Computed values

[r2SCAN+rVV10] dicobalt hexacarbonyl tert-butylacetylene adsorbed on Si(100)-(2×1), with one Cl on each dimer atom, coverage 0.42 per nm², intact (remark: not checked against measurements): adsorption energy (negative if bound) = -0.64 eV
[RPBE-D3//r2SCAN+rVV10] PhSH adsorbed on 4H-SiC(0001), with one OH on each top Si atom, non-dissociative adsorption, θ = 1.02 nm⁻² (remark: not checked against measurements; an idealized termination): adsorption energy (negative if bound) = -0.54 eV
[ωB97M-V//r2SCAN+rVV10] trifluoroacetylacetone (enol) adsorbed on α-cristobalite SiO2(101) with 2.4 OSiMe3 and 2.4 OH per nm², non-dissociative adsorption, θ = 0.61 nm⁻² (remark: not checked against measurements; distant slab atoms move, so it may depend on the cell's size; one of several forms of this termination; at best metastable, as a reacted form is lower in r2SCAN+rVV10): adsorption energy (negative if bound) = -0.78 eV
[r2SCAN+rVV10//rev-vdW-DF2] atomic Br adsorbed on N-terminated ε-TaN(10-11) (remark: the same calculation in rev-vdW-DF2 missed its lab check): adsorption energy E_ads (negative = bound) = -4.51 eV, formation energy w.r.t. HBr(g) + H₂(g) = -2.82 eV
[rev-vdW-DF2//r2SCAN+rVV10] CoCp2 adsorbed on hydroxylated monoclinic HfO2(-111), with 2.3 terminal OH and 2.3 bridging OH per nm², non-dissociative adsorption, θ = 0.76 nm⁻² (remark: not checked against measurements): adsorption energy (negative if bound) = -0.80 eV
[RPBE-D3//r2SCAN+rVV10] NH₃ adsorbed on fluorinated bixbyite In₂O₃(111) with 3.4 bridging F per nm², non-dissociative adsorption, θ = 0.56 nm⁻² (remark: not checked against measurements): adsorption energy (negative if bound) = -1.05 eV
[HSE06-D3//r2SCAN+rVV10] SiCl₄ on AlN(0001) with 0.75 F per top Al atom, non-dissociative adsorption, θ = 1.00 nm⁻² (remark: not checked against measurements; the slab has an unscreened polarization field; at best metastable, as a reacted form is lower in r2SCAN+rVV10; a bond of the surface opens): adsorption energy (negative if bound) = -1.69 eV
[RPBE//rev-vdW-DF2] cyclic adsorbate cyclo[CH₂CH₂CH₂CH₂CH₂] on a Ru(0001) slab (remark: the same calculation in rev-vdW-DF2 missed its lab check): adsorption energy E_ads (negative = bound) = 0.37 eV, formation energy w.r.t. CH₄(g) + H₂(g) = 4.48 eV